{"compound": "pristine (100) surface of TiN", "system": "reaction Ru(tmm)(CO)3 → Ru(tmm)(CO)2* + CO* (Ru(tmm)(CO)3 = tricarbonyl(trimethylenemethane)ruthenium) at a full inhibitor layer of 1,3-dimethylimidazol-2-ylidene (bound by IMe → C5H7N2* + ½ H2; 3.4 per nm²), less one molecule per cell,, slab cell with a surface area of 1.78 nm²", "method": "r2SCAN+rVV10", "remark": "an unconfirmed saddle; its electronic state is in doubt", "q_Bader of the reacting Ti atom at the transition state [e]": 1.85, "q_Bader of the reacting Ru atom at the transition state [e]": 0.72, "q_Bader of the reacting C atom at the transition state [e]": 0.95}
{"compound": "a-SiO2 with an OH site density of 4.1 sites/nm²", "system": "reaction O-H* + MoCl5 → O-MoCl4* + HCl at a full inhibitor layer of benzoic acid (bound by PhCOOH + OH* → C7H5O2* + H2O; 3.4 per nm²), slab cell with a surface area of 1.45 nm²", "method": "HSE06-D3(BJ)//r2SCAN+rVV10", "remark": "not checked against measurements; a higher saddle may lie on the way; one patch of a glass that a learned potential made; the slab has a lower form", "transition-state level, with the zero of energy at the separated reactants [eV]": 2.45, "activation energy from the adsorbed state [eV]": 3.29, "ΔE_TS, inhibited minus uninhibited surface, each at its best site [eV]": 2.96}
{"compound": "a-HfO2 with an OH site density of 6.7 sites/nm²", "system": "reaction O-H* + Hf(NMe2)4 → O-Hf(NMe2)3* + HNMe2 (Hf(NMe2)4 = tetrakis(dimethylamido)hafnium) at a full inhibitor layer of FC6H4NH2 (bound by FC6H4NH2 + OH* → C6H5NF* + H2O; 3.3 per nm²), A = 1.19 nm², P = 10 Pa", "method": "transition-state theory on r2SCAN+rVV10", "remark": "not checked against measurements; a surface atom is drawn up, over an unknown barrier; from a constrained structure, not a true saddle; one patch of a glass that a learned potential made; the inhibitors move aside, over an unknown barrier; with estimated vibrations", "Arrhenius activation energy E_a with the adsorbed state as initial state, T = 250 °C [eV]": 1.06, "log10 of the frequency factor for reaction of the adsorbed molecule in s⁻¹ at 250 °C": 9.9, "common logarithm of the forward reaction rate coefficient (per second, from the adsorbed state) at 250 °C": -0.3, "log10(k_rev/s⁻¹) at 250 °C": 9.0, "log10 of the reactive sticking coefficient at 250 °C": -12.2}
{"compound": "bare Cu(111)", "system": "bis(acetylacetonato)dicarbonylruthenium adsorbed on a full inhibitor layer of butanethiol (bound by BuSH → C4H9S* + ½ H2; 6.1 per nm²), less one molecule per cell,, 1.48 nm² cell", "method": "optB88-vdW//r2SCAN+rVV10", "remark": "not checked against measurements", "adsorption energy for molecular (undissociated) adsorption, negative if favourable [eV]": -1.22}